Calculated properties

| Crystal | Space group | Method | E_form [eV atom⁻¹] |
|---|---|---|---|
| tetragonal RhIr3 | #139 | r2SCAN meta-GGA | -0.02 |
| ZrGaH | Pnma | r2SCAN meta-GGA | -0.63 |
| MgTi4N2S | P-6m2 | r2SCAN meta-GGA | -1.39 |
| monoclinic Ba5YS6 | #12 | r2SCAN+rVV10 | -2.40 |
| rhombohedral CsAg2BiCl6 | #146 | r2SCAN+rVV10 | -1.24 |
| K3UPu2S6 | C2/m | r2SCAN+rVV10 | -1.92 |
| MoAlGe | P3212 | r2SCAN meta-GGA | -0.27 |
| Sc2ZnGa | P4/mmm | r2SCAN meta-GGA | -0.55 |
| monoclinic BaCeBS4 | #11 | r2SCAN meta-GGA | -1.81 |
| tetragonal VPdPt2 | #123 | r2SCAN meta-GGA | -0.45 |
| hexagonal YCuZn | #187 | r2SCAN meta-GGA | -0.33 |
| monoclinic MgMn2O4 (magnesium manganite) | #8 | r2SCAN+U | -2.32 |